Simulation summary

Task: estimate the r2SCAN+rVV10 result for C₁₁H₈O₃ (C2/c, No. 15).
Answer: Bader partial charge averaged over C sites 0.25 e, Bader partial charge averaged over H sites 0.08 e and Bader partial charge averaged over O sites -1.15 e

Q: What does DFT (r2SCAN) give for Au1 Rh1 Y3 (P-1, No. 2)?
A: The Bader partial charge averaged over Y sites is 1.47 e, the Bader partial charge averaged over Rh sites is -2.32 e and the Bader partial charge averaged over Au sites is -2.08 e.

Q: What does DFT (r2SCAN) give for RhAs (Pnma)?
A: The Bader partial charge averaged over Rh sites is -0.09 e and the Bader partial charge averaged over As sites is 0.09 e.

Task: estimate the DFT (r2SCAN) result for Co1 Cu1 Ge2 Sr1 (I-4m2, No. 119).
Answer: Bader partial charge averaged over Sr sites 1.37 e, Bader partial charge averaged over Co sites -0.06 e, Bader partial charge averaged over Cu sites -0.17 e and Bader partial charge averaged over Ge sites -0.57 e

Task: estimate the DFT (r2SCAN) result for LaMgNiAl (Cmc21).
Answer: Bader partial charge averaged over La sites 1.10 e, Bader partial charge averaged over Mg sites 1.40 e, Bader partial charge averaged over Ni sites -2.10 e and Bader partial charge averaged over Al sites -0.39 e

Q: What does r2SCAN+rVV10 give for Br5 Cl1 Hf1 Tl2 (I4mm, No. 107)?
A: The Bader partial charge averaged over Tl sites is 0.77 e, the Bader partial charge averaged over Hf sites is 2.35 e, the Bader partial charge averaged over Br sites is -0.64 e and the Bader partial charge averaged over Cl sites is -0.69 e.

Q: What does r2SCAN+rVV10 give for Ba3InSb3 (Cmce)?
A: The Bader partial charge averaged over Ba sites is 1.33 e, the Bader partial charge averaged over In sites is 0.27 e and the Bader partial charge averaged over Sb sites is -1.42 e.

Q: What does DFT (r2SCAN) give for Ga4 La2 Pt3 Rh1 (P-4m2, No. 115)?
A: The Bader partial charge averaged over La sites is 1.66 e, the Bader partial charge averaged over Rh sites is -0.68 e, the Bader partial charge averaged over Pt sites is -1.41 e and the Bader partial charge averaged over Ga sites is 0.39 e.

Q: What does DFT (r2SCAN) give for Er1 Li2 S4 Tm1 (P2/m, No. 10)?
A: The Bader partial charge averaged over Li sites is 0.91 e, the Bader partial charge averaged over Er sites is 1.96 e, the Bader partial charge averaged over Tm sites is 1.97 e and the Bader partial charge averaged over S sites is -1.44 e.

Q: What does DFT (r2SCAN) give for Al2 B2 Eu1 O7 (R32, No. 155)?
A: The Bader partial charge averaged over Eu sites is 1.66 e, the Bader partial charge averaged over Al sites is 2.58 e, the Bader partial charge averaged over B sites is 2.43 e and the Bader partial charge averaged over O sites is -1.67 e.

Q: What does r2SCAN+rVV10 give for Ag1 Cl1 S1 Sr1 (R-3m, No. 166)?
A: The Bader partial charge averaged over Ag sites is 0.35 e, the Bader partial charge averaged over Sr sites is 1.57 e, the Bader partial charge averaged over S sites is -1.11 e and the Bader partial charge averaged over Cl sites is -0.81 e.

Task: estimate the DFT (r2SCAN) result for Mn2 Pd1 Zn9 (C2/m, No. 12).
Answer: Bader partial charge averaged over Mn sites 0.48 e, Bader partial charge averaged over Pd sites -0.74 e and Bader partial charge averaged over Zn sites -0.02 e

Task: estimate the DFT (r2SCAN) result for C1 Sn1 Ti2 Zr1 (P4/mmm, No. 123).
Answer: Bader partial charge averaged over Zr sites 1.37 e, Bader partial charge averaged over Ti sites 1.24 e, Bader partial charge averaged over Sn sites -1.58 e and Bader partial charge averaged over C sites -2.27 e

Q: What does DFT (r2SCAN) give for Mg1 O1 Sc1 Zr2 (P4/mmm, No. 123)?
A: The Bader partial charge averaged over Sc sites is 1.03 e, the Bader partial charge averaged over Mg sites is 1.42 e, the Bader partial charge averaged over Zr sites is -0.42 e and the Bader partial charge averaged over O sites is -1.61 e.

Task: estimate the DFT (r2SCAN) result for Fe1 Pt6 Rh2 (P4₂/mnm, No. 136).
Answer: Bader partial charge averaged over Fe sites 1.00 e, Bader partial charge averaged over Rh sites 0.14 e and Bader partial charge averaged over Pt sites -0.22 e

Q: What does DFT (r2SCAN) give for Sr3Rh3Sn (Cmcm)?
A: The Bader partial charge averaged over Sr sites is 1.28 e, the Bader partial charge averaged over Rh sites is -1.21 e and the Bader partial charge averaged over Sn sites is -0.21 e.

Q: What does DFT (r2SCAN) give for ZrMnSb2 (P-3m1)?
A: The Bader partial charge averaged over Zr sites is 1.47 e, the Bader partial charge averaged over Mn sites is 0.70 e and the Bader partial charge averaged over Sb sites is -1.08 e.

Task: estimate the DFT (r2SCAN) result for Zr3Ge (P42/n).
Answer: Bader partial charge averaged over Zr sites 0.69 e and Bader partial charge averaged over Ge sites -2.08 e

Q: What does DFT (r2SCAN) give for Au1 La4 (I4/mmm, No. 139)?
A: The Bader partial charge averaged over La sites is 0.42 e and the Bader partial charge averaged over Au sites is -1.66 e.

Q: What does DFT (r2SCAN) give for Pt1 Rh2 Ru1 (P4/mmm, No. 123)?
A: The Bader partial charge averaged over Ru sites is 0.21 e, the Bader partial charge averaged over Rh sites is 0.02 e and the Bader partial charge averaged over Pt sites is -0.24 e.

Task: estimate the r2SCAN+U result for Ni1 O11 P4 (P2₁/c, No. 14).
Answer: Bader partial charge averaged over Ni sites 1.51 e, Bader partial charge averaged over P sites 3.88 e and Bader partial charge averaged over O sites -1.55 e

Q: What does DFT (r2SCAN) give for Ba2Rh2Zn (Immm)?
A: The Bader partial charge averaged over Ba sites is 1.07 e, the Bader partial charge averaged over Rh sites is -1.07 e and the Bader partial charge averaged over Zn sites is -0.01 e.

Task: estimate the r2SCAN+rVV10 result for La1 Te3 Tl1 Zn1 (Cmcm, No. 63).
Answer: Bader partial charge averaged over Tl sites 0.53 e, Bader partial charge averaged over La sites 1.72 e, Bader partial charge averaged over Zn sites 0.49 e and Bader partial charge averaged over Te sites -0.91 e

Task: estimate the DFT (r2SCAN) result for Cu1 Ge2 Hf1 (P4/nmm, No. 129).
Answer: Bader partial charge averaged over Hf sites 1.57 e, Bader partial charge averaged over Cu sites -0.17 e and Bader partial charge averaged over Ge sites -0.70 e